Calculated properties

With r2SCAN+rVV10, we obtain for tribarium silicate [I4/mcm] a mass density of 5.84 g/cc, an energy above the convex hull of competing phases of -10 meV per atom and a cohesive energy of the solid of 6.09 eV per atom.
Calculations on Sr4ZrN4 [P-1] with r2SCAN+rVV10 yield a net magnetization of 0.00 μ_B/atom.
Calculations on HfTi2C3 [Immm] with r²SCAN yield a calculated energy gap of 0.00 eV.
With the bands' velocities (r2SCAN, with PBEsol's spin-orbit correction), we obtain for Hf3Si2 [P4/mbm] an unscreened plasma frequency (r2SCAN, spin-orbit corrected where applicable) of 3.44 eV.
With r²SCAN, we obtain for HoMn2PN [Cmcm] a formation energy per atom of -1.12 eV per atom.
With r²SCAN, we obtain for Ba3ZrRu2O9 [P6_3/mmc] (remark: the magnetic order is undecided) a max. atomic moment of 0.52 Bohr magnetons, a spontaneous magnetization of 0.11 T, an absolute value of the spin polarization at E_F of 93 % and a ferromagnetic stabilization energy relative to the lowest competing magnetic order of -7 meV per magnetic atom.
With PBEsol+DMFT at 600 K, paramagnetic, with an assumed rate for phonons, we obtain for Ba4Ag3Mn2O4S4 [Ibam] a ρ(T = 600 K) calculated within DMFT of 2205 μΩ cm and a DFT+DMFT thermopower S(600 K) of 5.5 uV/K.
With DD-RSH-CAM with spin-orbit coupling, we obtain for Ag2CdSiTeS3 [Cm] a calculated DD-RSH-CAM minimum direct gap minus fundamental gap of 0.20 eV.
With r²SCAN, we obtain for Ta4CoC2 [Cmcm] a net magnetization of 0.00 μ_B/atom.
Calculations on Cu5Ag(001) [P4/mmm] with r²SCAN yield a specific surface energy of 1.26 J/m^2.
Calculations on Cd2Mn3O8 [C2/m] with r2SCAN+U with the gap of HSE06, with independent particles yield an imaginary refractive index k of the film at 365 nm of 0.10 and an index of refraction of the film at 365 nm of 2.89.
With r²SCAN, we obtain for rock-salt gadolinium monotelluride an average volume per atom of 30.2 A^3/atom.